First-principles data

Formula & Symmetry & Case & Theory & Remark & Result & observed \\
\hline
gallium aluminum nitride (GaAlN$_2$) & R$\bar{3}$m & 3 GPa & r2SCAN+D4 & - & calculated band gap E$_g$ 2.74 eV & - \\
intermetallic ZrTaPd$_{10}$ & C2/m & - & PBEsol & - & average volume per atom 15.1 Å^3/atom & - \\
titanium vanadium molybdenum oxide (TiVMo$_2$O$_6$) & R3 & - & HSE06 & doubtful & calculated band gap E$_g$ 1.01 eV & - \\
intermetallic ScTi$_2$Fe$_3$ & P4/mmm & - & PBEsol & - & average volume per atom 13.0 Å^3/atom & - \\
Ta2O5 & C2/m & -1% biaxial strain in the (100) plane & AM05 & - & strain energy E$_s$ 1.570 meV atom⁻¹; average in-plane stress (σ$_{xx}$ + σ$_{yy}$)/2 (tensile > 0) -1.400 GPa & - \\
intermetallic CuIr$_3$ & Cmmm & uniaxial [100] strain of +1.2% & PBEsol & - & lattice parameter along the a axis 5.377 Å; b lattice parameter 7.606 Å; lattice parameter c 2.668 Å; ρ 19.49 g/cm³; mean nearest-neighbour (NN) spacing 2.668 Å; minimum first-shell distance around Cu 2.668 Å & - \\
TaRhAuMn & I-4m2 & on the lattice of TaRhNiMn & r2SCAN & - & electronic density of states near the Fermi level (within about 0.4 eV) 0.514 states/eV per atom; maximum phonon frequency at Γ (simulation cell) 274.6 cm⁻¹; maximum site-projected spin moment 3.457 μ_B & - \\
Rb3AuI2 & I4/mmm & - & r2SCAN-L & - & E$_{form}$ -1.30 eV/atom & - \\
lanthanum ruthenium zinc carbide (LaRu$_2$Zn$_2$C) & P4/mmm & - & r2SCAN & - & E$_{form}$ -0.35 eV/atom & - \\
1T-vanadium diselenide & - & - & r2SCAN+D3(BJ) & - & lattice parameter along the a axis 3.401 Å; lattice parameter c 6.081 Å; ρ 5.694 g/cm³; mean nearest-neighbour (NN) spacing 2.489 Å; minimum first-shell distance around Se 2.489 Å; longest Se–X distance (X = first-shell neighbor) 2.489 Å & a = 3.356, c = 6.15 Å (C6) \\
CrB-type vanadium monoboride & - & uniaxial [010] strain of -2.4% & WC & - & electronic density of states near the Fermi level (within about 0.2 eV) 0.291 states/eV per atom; Fermi velocity averaged over the Fermi surface 3.905 10⁵ m/s; strain energy E$_s$ 10.81 meV atom⁻¹; longitudinal stress in uniaxial tension (+) or compression (−) -16.71 GPa & - \\
manganese silicide (Mn$_5$Si) & Cmmm & 8 GPa & PBEsol+SOC & - & net magnetic moment μ 0.48 μB/atom & - \\
scandium sulfide (Sc$_2$S) & P6$_3$/mmc & - & WC & - & electronic density of states near the Fermi level (within about 0.2 eV) 1.670 states/eV per atom & - \\
Ti$_4$V$_2$CN$_5$ & P3m1 & - & PBEsol & - & average volume per atom 9.1 Å^3/atom & - \\
VSnS2Se2 & P-3m1 & +1% biaxial strain in the (0001) plane & HSE06+D3(BJ) & doubtful & calculated band gap E$_g$ 0.45 eV & - \\
SiS2 & Pna21 & +1.5% biaxial strain in the (001) plane, other dimensions held & HISS & - & calculated band gap E$_g$ 4.75 eV & - \\
CaAg$_2$SiS$_3$Se & P1 & - & HSE06 & - & average volume per atom 22.8 Å^3/atom & - \\
MgWSe4 & C2/c & - & r2SCAN & - & calculated band gap E$_g$ 0.25 eV & - \\
In2TeSe & Ima2 & - & r2SCAN & doubtful: the cell and its end members may not have kept one structure & excess enthalpy over a mechanical mixture of I4/mcm InTe and I4/mcm InSe 10.30 meV atom⁻¹ & - \\
lithium magnesium nitride & Pnma & - & r2SCAN & - & average volume per atom 10.3 Å^3/atom & - \\
Sn2Si3Ge3 & Pm & - & SevenNet-0 (machine-learned potential) & - & average volume per atom 25.0 Å^3/atom & - \\
hafnium niobium nitride (HfNbN) & Cmmm & - & PBEsol & - & E$_{form}$ -1.16 eV/atom & - \\
vanadium iron aluminum silicide (VFe$_4$AlSi$_2$) & R$\bar{3}$m & -2.25% (10$\bar{1}$0) biaxial strain, out-of-plane dimension fixed & PBEsol & - & lowest optical-branch frequency at the BZ center (negative for an imaginary mode) 206.2 cm⁻¹ & - \\
HfZrS4 & P2/m & - & r2SCANh & - & calculated min. direct gap 1.938 eV & - \\